{"formula": "solute Tl in host Cu (T = 240 °C, +0.4 GPa applied)", "xc": "GGA-PBEsol", "remark": "positive pressure is hydrostatic tension", "vacancy–solute binding energy [eV]": 0.404, "solute relaxation volume [Å3]": 11.5}
{"formula": "solute Sb in host Ag (T = 290 °C, +1 GPa applied)", "xc": "LDA", "remark": "positive pressure is hydrostatic tension", "vacancy–solute binding energy [eV]": 0.381, "activation energy for vacancy–solute exchange [eV]": 0.529, "log base 10 of the solute diffusivity in square centimeters per second": -15.57}